Cs₂MgSnO₄ in I-4, tetragonal / r2SCAN / total magnetic moment per atom: 0.0 μB/atom
ScSI in Pmmn, orthorhombic / r2SCAN+D3 / total magnetic moment per atom: 0.0 μB/atom
Cs₂ZrO₃ in Cmcm, orthorhombic / HSEsol / total magnetic moment per atom: 0.0 μB/atom
EuMnSi in P4/nmm, tetragonal / r2SCAN / total magnetic moment per atom: 0.0 μB/atom
C₂H₂N₃Cl in Cmc2₁, orthorhombic / r2SCAN+D4 / total magnetic moment per atom: 0.0 μB/atom
KReO4 in I41/a / HSE06 / total magnetic moment per atom: 0.0 μB/atom
Na₂Co₃I₈ in R-3m, rhombohedral / r2SCAN+U / total magnetic moment per atom: 0.0 μB/atom
NaNiBO₃ in P2₁3, cubic / r2SCAN+U / total magnetic moment per atom: 0.0 μB/atom
LaF₃ in Fm-3m, cubic / PBE / total magnetic moment per atom: 0.0 μB/atom
Li₂PtO₆H₆ in P-31m, trigonal / r2SCAN+rVV10 / total magnetic moment per atom: 0.0 μB/atom
NaLuSe₂ in P-3m1, trigonal / r2SCAN+rVV10 / total magnetic moment per atom: 0.0 μB/atom
LiAu3Sn4 in P63mc / PBE / total magnetic moment per atom: 0.0 μB/atom